DFT results

formula, case, theory, E_vac − E_CBM [eV]
alpha-Na₂UO₄ (100) surface, 11.4 Å thick film, r2SCAN, 4.13